Task: estimate the CCSD(T)//ωB97X-D3(BJ) result for the electron-induced heterolytic cleavage AlClBr2 → AlClBr⁺ + Br⁻ in the gas phase (remark: not checked against measurements).
Answer: thermodynamic threshold (T = 0 K) 8.64 eV

Task: estimate the optB88-vdW//rev-vdW-DF2 result for CH3CH2O on the (0001) surface of cobalt (remark: the same calculation in rev-vdW-DF2 missed its lab check).
Answer: ΔE_f (vs. CH4(g), H2O(g), H2(g)) 0.62 eV

Task: estimate the r2SCAN+rVV10//rev-vdW-DF2 result for the reaction MoCp(CO)2(NO)(g) + 2 HCHO(g) → Mo(s) + CO2(g) + 2 C2H2(g) + HCN(g) + 3 CO(g) + 2 H2(g) (remark: this method missed its lab check, putting depositions too far uphill).
Answer: electronic reaction energy ΔE_r 6.28 eV, ΔG_rxn (200 °C, each gas at 1 bar) 1.52 eV, ΔG_rxn (300 °C, each gas at 1 bar) 0.67 eV and ΔG_rxn (400 °C, each gas at 1 bar) -0.19 eV

Q: What does r2SCAN give for an In atom (bonded to 5 O; to 6 O without the defect; 3.69 Å from the defect) at interstitial H (charge -1; as H on metal; nearest metals Zn at 1.7 Å, Ga at 1.8 Å, Zn at 2.2 Å, Ga at 2.9 Å and Ga at 3.1 Å) in low-density amorphous InGaZnO4 (5.53 g/cm³) (remark: not checked against measurements; a learned potential made the glass; usually not the lowest form at this charge; without the cell's charged background, about 0.2 eV higher per unit of positive charge; with the core hole its sign may differ)?
A: The initial-state In 1s core-level shift (CLS) from the mean In binding energy in the defect-free film is -0.26 eV and the initial-state contribution to the In 1s binding energy shift, referenced to the same atom with no defect present is -0.07 eV.

Q: What does PW6B95-D3(BJ)//ωB97X-D3(BJ) give for the reactant complex of the gas-phase reaction HfCl4 + cyclo[OSiH2OSiH2OSiH2OSiH2] → Hf(OSiH2OSiH2OSiH2OSiH2Cl)Cl3 (singlet; second reactant: a molecular model of a siloxane ring of four Si; surface modeled: silica) (remark: not checked against measurements)?
A: The relative enthalpy ΔH at 298 K (isolated reactants taken as zero) is -55.6 kJ mol⁻¹.

Q: What does ωB97M-V//ωB97X-D3(BJ) give for gaseous Sb(SH) (name: (sulfanyl)antimony)?
A: The Sb 5p contribution to the hole orbital after ionisation without geometry relaxation is 78 %, the S 3p contribution to the hole orbital after ionisation without geometry relaxation is 21 % and the root-mean-square radius of the orbital emptied on vertical ionisation is 1.9 Å.

Task: estimate the r2SCAN ΔSCF on r2SCAN+rVV10 geometries result for a surface Al atom (bonded to 3 O, and to C of the adsorbate; 0.5 Å above the adsorbate-free surface's top heavy atom; one of 2 alike) beside reacted InMe3 (split into CH3In (on O) and 2 × CH3 (on Al)) on bare α-Al2O3(0001) (coverage 0.73 per nm²) (remark: its lab check passed, but had no case like this; its calibration, in a metal, may not carry over; other products may be lower).
Answer: Al 2p3/2 binding energy (referenced to the vacuum level of the adsorbate-free surface, calibrated to one measured line) 77.75 eV

Q: What does r2SCAN+rVV10//rev-vdW-DF2 give for CCHC adsorbed on Rh(111) precovered with 4.0 CH3C per nm² (1.01 nm² cell) (remark: the same calculation in rev-vdW-DF2 missed its lab check on clean surfaces; the slab's lower magnetic state isn't used)?
A: The formation energy (reference species: CH4(g), H2(g)) is 4.25 eV and the shift in adsorption energy vs. the clean surface (positive if weaker) is 0.10 eV.

Task: estimate the r2SCAN result for Mo on the Ni site at the (110) twin boundary in MnP-type NiSi (solute coverage of 1.47 nm⁻²).
Answer: d_min(Mo-Si) 2.39 Å, d_min(Mo-Ni) 2.62 Å, Bader charge q_B of the Mo impurity 0.21 e and grain boundary expansion relative to the clean boundary, measured along the boundary normal 0.07 Å

Task: estimate the rev-vdW-DF2 on r2SCAN+rVV10 geometries result for one HF molecule in P-doped amorphous SiO2 (PSG) with eight Si atoms for every P atom (simulation cell Si32P4O74) (lowest-energy site in one cell, centered 2.35 Å from the nearest atom of the pristine glass, shortest contact H–O 1.47 Å) (remark: not checked against measurements; the glass is a bond-switching model).
Answer: E(host + dissolved gas) − E(host) − E(free gas) -0.68 eV

Task: estimate the LDA result for GaN (wurtzite), Ca content 16.7% and Si content 16.7% of cation sites (film orientation (0001), -2% biaxial strain, Ga32Ca8Si8N48 simulation cell, one quasi-random structure) (remark: the same calculation in r2SCAN+rVV10 missed its lab check).
Answer: in-plane optical dielectric constant (perpendicular to c) 5.59 and ε∞ (E ∥ c) 5.82

Q: What does r2SCAN+rVV10 give for a free-standing (0001) film of 5 cation layers cut from α (corundum, R-3c) Ga2O3 (indexed on a 5.0 × 5.0 × 13.4 Å cell, bare) (remark: not checked against measurements)?
A: The interlayer spacing between cation layers 1 and 2 (numbered from the surface, averaged over both faces) is 1.772 Å and the interlayer spacing between cation layers 2 and 3 (numbered from the surface, averaged over both faces) is 2.324 Å.

Task: estimate the rev-vdW-DF2//r2SCAN+rVV10 result for the reaction Mo(CO)6 → Mo(CO)5* + CO* at a full inhibitor layer of 1,2,4-triazole (bound by triazole → C2H3N3*; 2.7 per nm²) on clean W(110) (cell footprint 1.48 nm²) (remark: not checked against measurements; an unconfirmed saddle).
Answer: saddle-point energy relative to the isolated reactants -0.70 eV and change in transition-state energy due to the inhibitor (inhibited − uninhibited, most favorable site on each) 4.15 eV

Q: What does r2SCAN give for an O atom (bonded to 3 Ga; 2.79 Å from the defect) at an O vacancy (charge +2; the missing O was bonded to 1 In and 2 Ga; nearest metals In at 2.2 Å, Ga at 2.2 Å, Ga at 2.3 Å, In at 3.4 Å and Zn at 3.4 Å) in amorphous In-Ga-Zn oxide (In:Ga:Zn = 2:3:1) (remark: not checked against measurements; a learned potential made the glass; without the cell's charged background, about 0.2 eV higher per unit of positive charge; with the core hole its sign may differ)?
A: The initial-state O 1s core-level shift (CLS) from the mean O binding energy in the defect-free film is 0.32 eV and the initial-state contribution to the O 1s binding energy shift, referenced to the same atom with no defect present is 0.47 eV.

Q: What does r2SCAN+rVV10 give for the 4-cation-layer unsupported (101) slab of anatase TiO2 (space group I41/amd) (biaxial strain ε = -2%, bare surfaces) (remark: not checked against measurements; the k-mesh can miss a band edge)?
A: The E_ea relative to the bulk conduction-band edge (mean of both sides) is 5.09 eV.

Task: estimate the r2SCAN+rVV10 result for the etch reaction MgCl2(s) + H2O(g) → MgCl(OH)(g) + HCl(g) of MgCl2 bulk phase [R-3m].
Answer: total reaction energy per atom removed 3.57 eV

Task: estimate the rev-vdW-DF2//r2SCAN+rVV10 result for initially bare GaN(10-10), after replacing 2.0 N per nm² by 3 Cl each (0.99 nm² cell).
Answer: ΔE_vac vs. the unmodified surface (referenced to the potential deep in the slab) 1.81 eV

Q: What does PBEsol on HSE06 geometries give for the model's 2 Ge atoms bonded to two N and two O in the amorphous GeO2 in a stack of nitrided GeO2 on Ge(001) (remark: atoms' shifts narrowly missed their lab check; one small model of the interface; includes this model's interface dipole)?
A: The average initial-state binding-energy shift ΔE_B of the Ge 2p level from its mean in the germanium interior is 0.19 eV, the lowest initial-state shift ΔE_B of the Ge 2p level relative to its mean in the interior of the germanium is 0.05 eV and the maximum initial-state contribution to the Ge 2p binding-energy shift relative to the average line in the Ge interior is 0.33 eV.

Task: estimate the ωB97M-V/SMD//B3LYP-D4 result for the aqueous cleavage of the Si-N bond of Si(OH)3-NHCH3 (a cluster model of SiCN) by water (3 further explicit waters, in pure water, associative path) (remark: this method missed its lab check; the change with temperature is unreliable; ωB97M-V's Si-N barriers are far below those from measured etch rates).
Answer: ΔG‡(80 °C, largest rise from reactants or any earlier minimum) 62.3 kJ mol⁻¹, log10 of the pseudo-first-order Eyring rate constant per bond in s⁻¹ at 80 °C in pure water 3.7, ΔG‡(160 °C, largest rise from reactants or any earlier minimum) 78.0 kJ mol⁻¹ and log10 of the pseudo-first-order Eyring rate constant per bond in s⁻¹ at 160 °C in pure water 3.6

Q: What does r2SCAN ΔSCF on r2SCAN+rVV10 geometries give for an F atom (bonded to Si of the surface; accepting an H bond from F) of reacted XeF2 (split into Xe (with no bond to the surface), F (on Si) and HF (with H from the slab, with no bond to the surface)) on H/Si(111) (1 ML, one H on each top Si) (areal coverage of 0.87 per square nanometer) (remark: not checked against measurements; other products may be lower)?
A: The F 1s CLS vs. Xe-bonded F in gas-phase XeF2 is -0.63 eV, the F 1s BE shift, initial-state part (reference: F bonded to Xe in gas-phase XeF2) is 0.67 eV and the F 1s final-state shift (screening part only) vs. Xe-bonded F in XeF2(g) is -1.30 eV.

Q: What does HSE06 on r2SCAN geometries give for an In atom (bonded to 6 O at 2.08 to 2.37 Å) in amorphous indium zinc oxide with an atomic In:Zn ratio of 1:2 (defect-free, melt-quenched sample 2) (remark: such values missed their lab check, which had only other elements; a learned potential made the glass)?
A: The ¹¹⁵In NMR quadrupolar coupling parameter C_Q is 268 MHz.

Q: What does r2SCAN+rVV10 on r2SCAN geometries give for an excess Al atom in non-crystalline Na2Si2O5 (mean of per-cell minimum-energy sites) (remark: not checked against measurements; a learned potential made the glass; charge or spin leaves the guest in some cells; a charge between them is left out, as it didn't stay on the guest)?
A: The (3+/+) thermodynamic transition level above the valence band edge is 3.19 eV.

Q: What does PBE0-D3(BJ)//ωB97X-D3(BJ) give for the gas-phase ion-pair formation e⁻ + IrCp(NMe3) → IrCp⁻ + NMe3⁺ + e⁻ (remark: not checked against measurements)?
A: The thermodynamic threshold (T = 0 K) is 8.21 eV.

Task: estimate the HSE06 on r2SCAN geometries (VASP) result for Zr_In at the (111) CTB in cubic indium monophosphide [F-43m, cubic] (rotation twin, charge state +1, relative to the same bulk site on the lower-energy side of the polar boundary) (remark: not checked against measurements; uncertain by about 0.005 eV from the potential step across the fault).
Answer: relative defect energy ΔE at a hexagonal (h) site 1.3 Å from the fault mid-plane towards the anion-polar face -0.041 eV and site energy at 2.1 Å from the fault center toward the cation face (cubic stacking) -0.030 eV

Task: estimate the scalar-relativistic r2SCAN result for a free pair of neutral iron and tellurium atoms (screened-to-unscreened ratio of the internuclear potential, for the lowest state found) (remark: not checked against measurements).
Answer: screening function Φ(R = 2.2 Å) -0.000309

Task: estimate the ωB97M-V/SMD//B3LYP-D4 result for the intermediate in the aqueous cleavage of the Si-N bond of Si(NH2)3-NHBH2 (a cluster model of SiBN) by OH⁻ (3 further explicit waters, etchant at 1 mol/L, associative path; at this point: adduct).
Answer: WBI of the Si–N bond to the leaving group 0.52, IAO net charge q(Si) of the central atom 1.70 e, IAO charge on the leaving N -0.90 e and Si-O Wiberg bond order (new bond) 0.50

Task: estimate the r2SCAN result for an In atom (neighbours O at 2.10, 2.11, 2.19, 2.19 and 2.21 Å; nearest metal Ga at 2.88 Å; 2.4 Å from the defect) at an O vacancy holding one H (charge 0; as H on metal; the missing O was bonded to 3 In and 1 Ga; nearest metals Ga at 2.2 Å, In at 2.4 Å, In at 2.5 Å, In at 2.6 Å and Zn at 3.1 Å) in amorphous In-Ga-Zn-O (In:Ga:Zn = 1:2:1) (remark: not checked against measurements; a learned potential made the glass; it may ionize in a larger cell; this method's Ga and In couplings were 30 to 70% too small in two measured radicals; the isotropic part lacks core polarization; this form is never the stable one in HSE06).
Answer: ¹¹⁵In Fermi contact hyperfine coupling 256 MHz, ¹¹⁵In hyperfine coupling tensor principal component (smallest in magnitude) 254 MHz, ¹¹⁵In hyperfine coupling tensor principal component (intermediate in magnitude) 254 MHz and principal hyperfine parameter A_ii of ¹¹⁵In (largest in magnitude) 260 MHz

Task: estimate the ωB97M-V without VV10//ωB97X-D3(BJ) result for gaseous TMCTS (name: 2,4,6,8-tetramethylcyclotetrasiloxane).
Answer: net dipole moment 0.97 D and mean static electronic polarisability 22.2 Å³

Q: What does HSE06 give for P21/c HfO2 co-doped with 3.12% La and 3.12% Al on the cation sublattice, charge-compensated by vacancies on 1.56% of O sites (stress-free, Hf30LaAlO63 SQS supercell, one configuration)?
A: The mean static dielectric constant at fixed strain is 17.9, the lowest principal static κ at fixed strain is 15.4, the intermediate principal value of the clamped static dielectric tensor is 18.9 and the greatest principal value of the static relative permittivity tensor at zero strain change is 19.5.

Task: estimate the LAK on r2SCAN geometries result for an In atom (bonded to 5 O; to 6 O without the defect; 2.06 Å from the defect) at an O vacancy (charge +2; the missing O was bonded to 3 In; nearest metals In at 2.1 Å, In at 2.1 Å, In at 2.3 Å, In at 3.5 Å and In at 3.6 Å) in amorphous In2O3 (remark: such values missed their lab check, which had only other elements; a learned potential made the glass; includes a lasting rearrangement of the glass).
Answer: ¹¹⁵In NMR quadrupolar coupling parameter C_Q 219 MHz

Task: estimate the r2SCAN-D4/SMD//B3LYP-D4 with no outer waters result for the reaction of [Fe(H2O)6]²⁺ with C3H4N2 in water to give [Fe(C3H4N2)(H2O)5]²⁺ and H2O (ligand, in any protonation state: imidazole) (remark: the same calculation in ωB97M-V/SMD missed its lab check; the method's mean absolute error on like measurements is 8.8 log units).
Answer: log₁₀ K_bind (25 °C) 2.8

Q: What does r2SCAN+rVV10 give for the reaction Si-O + HBr → Si-Br + H-O of one molecule with one Si-O bond in porous carbon-doped oxide (SiCOH) with a methyl-to-silicon ratio of 2:3 (Si27C18O45H54 supercell) (one representative site, d(Si–O) = 1.62 Å, ∠Si–O–Si = 141°, attacked Si bound to 4 O, leaving O to 2 Si) (remark: this method missed its lab check on reaction energies; the glass is a bond-switching model)?
A: The reaction energy ΔE referenced to the isolated molecule and the bare glass, negative if favorable is 0.08 eV.